Computed values

amorphous TiO2 with 4.1 OH/nm², reaction O-H* + Ru(tmm)(CO)3 → O-Ru(CO)3(tmm·H)* (Ru(tmm)(CO)3 = tricarbonyl(trimethylenemethane)ruthenium) at a full inhibitor layer of acetylacetone (enol) (bound by Hacac + OH* → C5H7O2* + H2O; 2.0 per nm²), less one molecule per cell,, 1.46 nm² periodic slab, gas held at 10 Pa by transition-state theory on HSE06-D3(BJ)//r2SCAN+rVV10 (remark: not checked against measurements; one patch of a glass that a learned potential made; with estimated vibrations) -> Arrhenius activation energy Ea with the adsorbed state as initial state, T = 250 °C 1.03 eV, log10 of the first-order rate constant for reaction of the adsorbed species, in s⁻¹, at 250 °C 2.8, log10(k_rev/s⁻¹) at 250 °C 6.1, log10 of the one-way (forward) rate per site in s⁻¹ at 250 °C, with no reverse reaction -3.2
amorphous InGaZnO4 (cooled at 3 K/ps), O atom (bonded to 1 In, 1 Ga and 1 Zn; 2.59 Å from the defect) at interstitial H (charge -1; as a hydroxyl; nearest metals Ga at 2.4 Å, In at 2.5 Å, Zn at 2.6 Å, In at 2.6 Å and Ga at 3.5 Å) by r2SCAN meta-GGA (remark: not checked against measurements; a learned potential made the glass; metals trap two of the electrons, and in HSE06 such forms are almost never as stable as charge +1; includes a lasting rearrangement of the glass; without the cell's charged background, about 0.2 eV higher per unit of positive charge; with the core hole its sign may differ) -> initial-state contribution to the O 1s binding energy shift from the average over O atoms in the defect-free film -0.16 eV, defect-induced initial-state shift in the O 1s binding energy of the same atom 0.27 eV
diffusion of the As interstitial or interstitialcy along the Σ19 (331)[1-10] symmetric tilt grain boundary in diamond-cubic Si, defect charge state 0 by HSE06 hybrid DFT (remark: not checked against measurements) -> ΔE_seg (reference: same defect in bulk Si, < 0 favors segregation) -1.98 eV
O-site Cl dopant in amorphous InGaZnO (In/Ga/Zn = 3/2/1), where the removed O had bonds to Ga (1.88 Å), Zn (1.98 Å) and In (2.36 and 2.58 Å) by HSE06 (relaxed in HSE06) (remark: a learned potential made the glass; not checked against measurements; one site in one model) -> ΔE_rxn of O vacancy filling (½Cl2 reference, charge 0 → +1, EF = EC, negative when favored) -2.75 eV, ΔE_rxn of O vacancy filling (½Cl2 reference, charge +2 → +1, EF = EC, negative when favored) -2.83 eV